Computed values

H_i near the a-La2O3/a-SiO2 interface, in amorphous La2O3, 1.6 Å away from interface 2, relaxed coordination 1 × La + 1 × O in charge state +1 and 3 × La in charge state -1; TASK (remark: one site in one model; a metastable level in HSE06; the H stays a proton, with its electrons on the stack's own atoms; the same calculation in HSE06 missed its lab check); (+1/0) charge transition level above the VBM of amorphous La2O3 3.89 eV; (0/-1) charge transition level above the VBM of amorphous La2O3 1.34 eV